CoAg4Cu3 in P3m1
functional: GGA-PBEsol
D(E) averaged from about 0.2 eV below to about 0.2 eV above E_F: 0.506 states/eV per atom
spin polarization ratio near the Fermi energy: -41.49 %
largest local magnetic moment (spin contribution): 1.773 μ_B

tetragonal Fe5Si2Ge in I4/mmm, no. 139
functional: GGA-PBEsol
D(E) averaged from about 0.2 eV below to about 0.2 eV above E_F: 0.554 states/eV per atom
spin polarization ratio near the Fermi energy: 61.54 %
largest local magnetic moment (spin contribution): 2.434 μ_B

rhombohedral VMoS2Te2 in R3m, no. 160, at the lattice parameters of WMoS2Te2
functional: r2SCAN+D3(BJ)
D(E) averaged from about 0.2 eV below to about 0.2 eV above E_F: 0.216 states/eV per atom
spin polarization ratio near the Fermi energy: -29.57 %
largest local magnetic moment (spin contribution): 0.988 μ_B

MgRuIn in Amm2, -3.6% biaxial strain in the (001) plane
functional: OFR2
remark: doubtful: the average over energy may be far from the value at the Fermi level itself, and can even change the other way
D(E) averaged from about 0.2 eV below to about 0.2 eV above E_F: 0.442 states/eV per atom

tetragonal BaCaTa2O6 in P4/mmm, no. 123, at the lattice parameters of BaSrTa2O6
functional: mBEEF
D(E) averaged from about 0.2 eV below to about 0.2 eV above E_F: 0.245 states/eV per atom

tetragonal Ta7Mo in I4/mmm, no. 139
functional: DFT-LDA
D(E) averaged from about 0.2 eV below to about 0.2 eV above E_F: 1.230 states/eV per atom

rhombohedral BaZrN2 in R-3m, no. 166, -0.8% equibiaxial strain in (10-10)
functional: r²SCAN
remark: doubtful: the average over energy may be far from the value at the Fermi level itself, and can even change the other way
D(E) averaged from about 0.2 eV below to about 0.2 eV above E_F: 0.078 states/eV per atom

rhombohedral Ni3InSnS2 in R-3m, no. 166, (0001) biaxial strain, ε_∥ = +1.5%, ε_⊥ = 0
functional: GGA-PBEsol
D(E) averaged from about 0.2 eV below to about 0.2 eV above E_F: 0.519 states/eV per atom
energy relative to the unstrained structure: 4.198 meV per atom
average in-plane stress (σ_xx + σ_yy)/2 (tensile > 0): 2.741 GPa

SnGe2C2 in Imm2
functional: MS0
D(E) averaged from about 0.2 eV below to about 0.2 eV above E_F: 0.111 states/eV per atom

cubic Ba2ScAuS6 in Fm-3m, no. 225
functional: TPSS
D(E) averaged from about 0.2 eV below to about 0.2 eV above E_F: 0.540 states/eV per atom

A15 V3Au, uniaxially strained by +0.5% along [001]
functional: AM05
D(E) averaged from about 0.2 eV below to about 0.2 eV above E_F: 1.804 states/eV per atom

Ir8Ni in I4/mmm, +1.5% uniaxial strain along [100], other dimensions held
functional: GGA-PBEsol
D(E) averaged from about 0.2 eV below to about 0.2 eV above E_F: 1.089 states/eV per atom
energy relative to the unstrained structure: 6.136 meV per atom
uniaxial stress σ (positive in tension): 9.160 GPa